Computed values

Task: estimate the vdW-DF3-opt1 result for W<sub>3</sub>NbS<sub>6</sub>Se<sub>2</sub> (P-6m2).
Answer: DOS within ~0.4 eV of E<sub>F</sub> 0.232 states/eV per atom

Task: estimate the HISS result for a neutral Li interstitial in Sn<sub>2</sub>GeSi (P-6m2) (32-atom cell).
Answer: DOS within ~0.4 eV of E<sub>F</sub> 0.174 states/eV per atom

Q: What does HSE give for HfZrSbAs (P-6m2)?
A: The DOS within ~0.4 eV of E<sub>F</sub> is 0.240 states/eV per atom.

Q: What does HISS give for MoW<sub>3</sub> (Fm-3m) (remark: doubtful)?
A: The DOS within ~0.4 eV of E<sub>F</sub> is 0.297 states/eV per atom.

Q: What does r²SCAN give for Pd-site Cu in In<sub>4</sub>Ag<sub>2</sub>PdBa (R-3m) (1 in 4)?
A: The DOS within ~0.4 eV of E<sub>F</sub> is 0.384 states/eV per atom.

Task: estimate the rMS-RPBEl result for Si-site Pb in FeZr<sub>6</sub>Si<sub>2</sub> (P31m) (1 in 6).
Answer: DOS within ~0.4 eV of E<sub>F</sub> 1.031 states/eV per atom

Q: What does DFT-LDA give for BiSn<sub>3</sub>Ag<sub>4</sub>Ba<sub>2</sub> (P-4m2)?
A: The DOS within ~0.4 eV of E<sub>F</sub> is 0.457 states/eV per atom.

Task: estimate the GFN1-xTB (tight binding) result for N substituting for Se (site 1 of 2) in NbSe2 (P63/mmc) (3.12% N) (remark: doubtful: it relaxed to a cell whose proportions differ from the given one's by over 8%).
Answer: DOS within ~0.4 eV of E<sub>F</sub> 0.949 states/eV per atom

Q: What does DFT-LDA give for Co-site Au (site 1 of 4) in Co<sub>4</sub>Si<sub>5</sub> (P2<sub>1</sub>/m) (1 in 16)?
A: The DOS within ~0.4 eV of E<sub>F</sub> is 0.300 states/eV per atom.

Q: What does GGA-PBEsol give for vanadium-site Cr (site 2 of 3) in GaMn<sub>6</sub>V<sub>5</sub> (C2/m) (1 in 10) (remark: doubtful: it relaxed to a cell whose proportions differ from the given one's by over 8%)?
A: The DOS within ~0.4 eV of E<sub>F</sub> is 0.663 states/eV per atom, the spin polarisation near the Fermi level is -27.36 %, the total magnetization of the cell is 2.762 Bohr magnetons and the largest atomic spin magnetic moment is 0.586 Bohr magnetons.

Task: estimate the HSE result for Al<sub>7</sub>CuPt<sub>4</sub> (R3m).
Answer: DOS within ~0.4 eV of E<sub>F</sub> 0.327 states/eV per atom

Q: What does HSE give for Al substituting for Mg (11-fold site) in Mg9Si5 (P63/m) (1 in 18)?
A: The DOS within ~0.4 eV of E<sub>F</sub> is 0.120 states/eV per atom.